First-principles data

formula  space group  method  G-modulus [GPa]  Young's modulus E [GPa]
Ca2Ta4C5  P-3m1  r2SCAN  52  138
RaNi₂P₄  Immm  r2SCAN  60  151
CsYO₂  P6₃/mmc  r2SCAN+rVV10  46  118
MnIn₁₈Ga₁₇As₃₅Se  Pm  r2SCAN+rVV10  35  88
Cd₂HfO₄  P4₁22  r2SCAN  41  112
HoPdGa₂  Cmcm  r2SCAN  56  144
SnGe2Si  I-42d  r2SCAN  49  118
InGeF₇  P2₁  r2SCAN  37  90
Ti5O6  Cm  r2SCAN+U  93  232
GaAl₂Se₃  P6₃/mcm  r2SCAN+D4  17  43
In10Ga4Se21  P31c  r2SCAN+rVV10  9  26
V7FeB8  Pmm2  r2SCAN  234  548
SrHfAs2  R-3m  r2SCAN+rVV10  52  127
Ba₃Y₄O₉  R32  r2SCAN  50  131
RbVO₂  R3̄m  r2SCAN  70  176
Sc₂HfTiIr₄  Immm  r2SCAN  88  230
Bi₂CoIrSe₂  P2₁  r2SCAN+rVV10  62  157
CsInO2  R-3m  r2SCAN  46  118
CaMg2Ni9  R-3m  r2SCAN  68  176
CsZr6GaSi9Te2  P-4m2  r2SCAN+rVV10  68  165
GdPaSn₂V₈O₂₈  P1̄  r2SCAN  25  49
HfTi₂O₆  C2/m  r2SCAN  51  139
Sc₃₅GeN₃₂  P4mm  r2SCAN  136  326
vanadium digermanide  I4/mmm  r2SCAN  115  273